1. MgAg$_{2}$SiTe$_{4}$ (I-42m), aluminum-for-silicon substitution: r²SCAN+rVV10 with HSE06 band edges E(0/-1) - E$_{VBM}$ 0.13 eV, E$_{CBM}$ - E(0/-1) 1.29 eV